First-principles data

According to r2SCAN meta-GGA, Mg3BN3 (P4/mmm) (+1.5% equibiaxial strain in (100), other strain components zero) has a computed direct band gap of 0.826 eV.
According to DD-PBE0, AlAgGeO4 (I-4) ((001) plane strained biaxially by +2.4%) has a computed direct band gap of 3.566 eV.